Calculated properties

Calculations on YPd2Al3 (P6/mmm) with PET-OMAD-S (machine-learned potential) yield a bulk modulus K of 111 GPa. Calculations on Y3Ru2In (P4/mmm) with r²SCAN yield a bulk modulus K of 90 GPa. Calculations on Ce3ZnN (P4/mmm) (in the unit cell of La3ZnN) with GGA-PBEsol yield a bulk modulus K of 33 GPa. With MACE-MPA-0 (machine-learned potential), we obtain for HgMg3STe3 (R3m) a bulk modulus K of 37 GPa. With PET-OMat-S (machine-learned potential), we obtain for Y2Ag2MgGa2 (P1) (P1 ordered phase) a bulk modulus K of 67 GPa. Calculations on Al6C3N2 (R-3m) with GGA-PBEsol yield a bulk modulus K of 171 GPa. With GGA-PBEsol, we obtain for In5Ga2N7 (R3m) a bulk modulus K of 145 GPa. With MACE-MPA-0 (machine-learned potential), we obtain for CoCu3Al8 (C222) a bulk modulus K of 111 GPa. Calculations on CuInCl4 (C2/m) with optB88-vdW yield a bulk modulus K of 25 GPa. Calculations on Hf2Ni3Si4 (P-3m1) with MACE-MPA-0 (machine-learned potential) yield a bulk modulus K of 140 GPa. With MACE-MPA-0 (machine-learned potential), we obtain for In2CoNiSn2 (R3m) a bulk modulus K of 79 GPa. Calculations on SrMnPb (P4/nmm) with SevenNet-0 (machine-learned potential) (remark: not the ground state) yield a bulk modulus K of 28 GPa. With SevenNet-0 (machine-learned potential), we obtain for Mg4Rh2NiAu (R-3m) a bulk modulus K of 107 GPa. Calculations on ZrMo3 (Fm-3m) (in the unit cell of TiMo3) with EAM (force field) yield a bulk modulus K of 277 GPa. Calculations on AgGaS2 (P-4m2) with PET-OMat-S (machine-learned potential) yield a bulk modulus K of 61 GPa. Experimentally, AgGaS2 (chalcopyrite, I-42d) has a bulk modulus of 67 GPa. Calculations on AgAu3Ga4O8 (R-3m) with MACE-MPA-0 (machine-learned potential) yield a bulk modulus K of 128 GPa. With SevenNet-l3i5 (machine-learned potential), we obtain for SrAgTeF (P4/nmm) a bulk modulus K of 44 GPa. Calculations on NaRhF6 (R-3) with SevenNet-l3i5 (machine-learned potential) yield a bulk modulus K of 9 GPa. Calculations on KLiPb2S3 (Cm) with r²SCAN yield a bulk modulus K of 8 GPa. Calculations on Nb3CrAl2C2 (P3m1) with r²SCAN yield a bulk modulus K of 186 GPa. Calculations on LiAg2Cl3 (Cmcm) with GGA-PBEsol (remark: doubtful: it relaxed to a cell whose proportions differ from the given one's by over 8%) yield a bulk modulus K of 48 GPa. Calculations on CdZn4Se4Te (R3m) with PET-OMat-S (machine-learned potential) yield a bulk modulus K of 48 GPa. With r²SCAN, we obtain for Ga4Al2As3Bi3 (P3m1) (on the lattice of Ga4Al2As3Sb3) a bulk modulus K of 68 GPa. Calculations on Li3LuAs2 (P-3m1) with GGA-PBEsol yield a bulk modulus K of 59 GPa.